[SevenNet-0 (machine-learned potential)] La3Ti2AlO9 in P-3m1 (remark: doubtful: the cell and its end members may not have kept one structure): ΔE_mix vs. Pm-3m LaAlO3 and Pm-3m LaTiO3 = 10.54 meV per atom